When Ti(CH3)(NH2)Cl2 + NH3 → Ti(CH3)(NH2)2Cl + HCl (gas-phase protonolysis) is calculated with ωB97M-V//ωB97X-D3(BJ) (remark: this method missed its lab check on activation energies; the saddle lies below the separated products), the activation enthalpy at 298 K (from separated reactants, singlet path) is 61.3 kJ/mol.